First-principles data

crystal; space group; functional; remark; result
orthorhombic CrO4Pd; Cmmm, no. 65; r²SCAN; may be too low, without LO-TO splitting; high-frequency edge of the phonon DOS 772 cm⁻¹
monoclinic MnH2C6O4S; C2/c, no. 15; r2SCAN+rVV10 and HSE06; -; highest polar LO phonon frequency 3240 cm⁻¹
monoclinic O5PSrV; C2/c, no. 15; HSE06; -; "optical dielectric constant 3.73; refractive index 1.93; linear birefringence 0.487; normal-incidence reflectance below the band gap 0.101; optical polarizability 11.1 Å³ per formula unit"
tetragonal CaFeO2; P-421m, no. 113; HSE06; -; "optical dielectric constant 4.43; refractive index 2.10; linear birefringence 0.081; normal-incidence reflectance below the band gap 0.127; optical polarizability 6.53 Å³ per formula unit"